Simulation summary

HfZrCSb (space group P-6m2); PET-OMat-S (machine-learned potential); formation energy from the elements: -0.81 eV/atom
ScCoRhSi2 (space group #119); DFT-HSE06; formation energy from the elements: -0.92 eV/atom
SrPtO3 (space group #63); MACE-MPA-0 (machine-learned potential); formation energy from the elements: -1.66 eV/atom
ordered Hg0.75Zn0.25Se0.5Te0.5 (space group #38); DFT-PBEsol; formation energy from the elements: -0.24 eV/atom
ordered Cs0.5Rb0.5S (space group #44); rMS-RPBEl; formation energy from the elements: -0.94 eV/atom
BaMgSi (space group #129); DFT-r2SCAN; formation energy from the elements: -0.48 eV/atom
BaAg2PtSi (space group #107); DFT-HSE06; formation energy from the elements: -0.38 eV/atom
YSc2Au3 (space group #123); r2SCAN+rVV10; formation energy from the elements: -0.88 eV/atom
NiPt3Al8 (space group #221); DFT-HSE06; formation energy from the elements: -0.88 eV/atom
ordered V3W0.5Mo0.5 (space group #38); MACE-MPA-0 (machine-learned potential); formation energy from the elements: -0.06 eV/atom
Ga5N2PAs2 (space group R3m); DFT-r2SCAN; formation energy from the elements: -0.23 eV/atom
CuAgAl2Te4 (space group #82); DFT-r2SCAN; formation energy from the elements: -0.43 eV/atom
BaSr2GaO (space group #123); SOGGA; formation energy from the elements: -1.21 eV/atom
Pd5Hg (space group #65); DFT-PBEsol; formation energy from the elements: -0.11 eV/atom
MgY2F8 (space group C2/m); SCAN+rVV10; formation energy from the elements: -4.34 eV/atom
ordered Hg0.25Zn0.75S0.5Te0.5 (space group #160); PET-OMat-S (machine-learned potential); formation energy from the elements: -0.45 eV/atom
RbSrCO3F (space group #187); DFT-PBEsol; formation energy from the elements: -2.49 eV/atom
In7Sb2 (space group #162); PET-OMat-S (machine-learned potential); formation energy from the elements: 0.03 eV/atom
SnGeSi (space group P3m1); rVV10; formation energy from the elements: 0.13 eV/atom
ScGa2AlO6 (space group #12); DFT-HSE06; formation energy from the elements: -2.56 eV/atom
GaAlAs2 (space group Pmm2); vdW-DF-cx (remark: doubtful: it includes the strain energy of another functional's geometry); formation energy from the elements: -0.37 eV/atom
Sc6As3TeSe2 (space group #12); DFT-PBEsol; formation energy from the elements: -1.51 eV/atom
SrPb3Te4 (space group #65); DFT-PBEsol; formation energy from the elements: -0.70 eV/atom
ordered BaZn1.5Cd0.5O3 (space group #5); SevenNet-l3i5 (machine-learned potential); formation energy from the elements: -1.71 eV/atom